Simulation summary

formula  space group  functional  volume [Å³ per atom]
tetragonal SrRh₂GeP  I4mm, #107  PBEsol  17.6
hexagonal WTiMo₂S₈  P6̄m2, #187  vdW-DF2  20.3